BaZn2SiGeO7 (P21/m)
functional: PBEsol
atomic volume: 14.5 Å³ per atom

LaGeI (P-3m1), point defect V(Ge) (q = 0), 24-atom simulation cell, with respect to the elemental phases
functional: LDA
remark: doubtful: it includes the strain energy of another functional's geometry
energy of formation: 0.80 eV

rock-salt CrN (Fm-3m), (001) surface, 4.1 Å film
functional: PBEsol+SOC
remark: not the ground state
specific surface energy: 0.90 J/m²

ordered AlP₀.₅As₀.₅ (P-6m2), point defect Si(As), 1 out of 9
functional: PET-OMat-S (machine-learned potential)
energy of substitution: 1.21 eV

scheelite calcium tungsten oxide, point defect Pb(Ca), 25% Pb substitution
functional: HSE06
calculated width of the largest electronic gap close to EF: 5.049 eV
calculated energy gap between occupied and unoccupied states: 5.049 eV

Sc2In4TeS7 (Pm)
functional: GAM
calculated band gap: 0.00 eV

MgCoCrS₄ (Imma), point defect V(S) (q = 0) (next to 2 Co, 1 Cr and 1 Mg), 28-atom supercell
functional: PBEsol
mean outward NN displacement Δr around the defect: 0.023 Å
largest displacement magnitude among host-lattice atoms: 0.122 Å

Rh₂AgZn₃ (Cmmm), point defect V(Ag) (q = 0), 24-atom supercell
functional: r2SCAN+D3(BJ)+SOC
density of states within about 0.4 eV of the Fermi energy: 0.250 states/eV per atom

KIBr6 (C2/m)
functional: HSE06
calculated width of the largest electronic gap close to EF: 2.292 eV
calculated energy gap between occupied and unoccupied states: 2.292 eV

CrIr₂Rh (I-4m2)
functional: PBEsol
atomic volume: 13.3 Å³ per atom

Mg3Zn8Ga (Cm), neutral Zn vacancy (site 2 of 4), 36-atom cell
functional: PBEsol
remark: doubtful: the result may have an error that comes from the set-up or the analysis
mean outward NN displacement Δr around the defect: -0.130 Å

SrMg2Ti2O7 (Imm2), neutral Sr interstitial, 24-atom cell
functional: HSE06
calculated energy gap between occupied and unoccupied states: 0.000 eV

ordered Ga₀.₄Al₀.₆P (I-4m2), point defect Ga(Al) (q = 0) (site 2 of 2), 50-atom supercell
functional: HSE06
calculated width of the largest electronic gap close to EF: 2.279 eV
calculated energy gap between occupied and unoccupied states: 2.279 eV

Zn₆AgTi₇O₂₁ (P1), near pair
functional: PBEsol+U
remark: doubtful: it includes the strain energy of another functional's geometry
energy of the pair relative to the two isolated defects: -0.229 eV

Hf3ZrCN2 (R3m), P substituting for N (next to 6 Hf), 1 in 8
functional: MACE-MPA-0 (machine-learned potential)
energy of substitution: 2.21 eV

A15 V₃Co, point defect W(V), 1 out of 24
functional: r2SCAN
energy of substitution: 0.50 eV

4H-zinc sulphide (P6₃mc), point defect Nb(Zn) (site 2 of 2), 1 out of 16
functional: HSE06
calculated width of the largest electronic gap close to EF: 1.330 eV
calculated energy gap between occupied and unoccupied states: 0.062 eV
M_tot per cell: 3 μ_B
largest local magnetic moment (spin contribution): 1.671 μ_B
experimental value: undoped ZnS (4H, P63mc): band gap = 3.85 eV

YPd₃AuB (P-31m), point defect V(B) (q = 0), 36-atom simulation cell, with respect to the elemental phases
functional: r2SCAN
energy of formation: 0.20 eV

MnIr₄ (I4/m)
functional: PET-OMat-S (machine-learned potential)
remark: not the ground state
atomic volume: 14.1 Å³ per atom

MgIn2Ga2 (P4/mbm), (100) surface, 3.6 Å film
functional: BEEF-vdW
density of states within about 0.2 eV of the Fermi energy: 0.536 states/eV per atom

RaSnF₆ (R-3)
functional: PBEsol
Hill shear modulus: 21.84 GPa
modulus of elasticity (Hill average): 53.57 GPa
elastic stiffness constant C11: 63.64 GPa
elastic stiffness constant C12: 13.52 GPa
elastic stiffness constant C13: 11.79 GPa

NaCu₃ZrSe₂S₂ (Cmm2)
functional: PBEsol
atomic volume: 21.2 Å³ per atom

TaNbCSe₂ (P3m1)
functional: rev-vdW-DF2
density of states within about 0.2 eV of the Fermi energy: 0.198 states/eV per atom

Pd₆S (P-31c), point defect Sn(Pd), 1 out of 36
functional: r2SCAN
density of states within about 0.4 eV of the Fermi energy: 0.552 states/eV per atom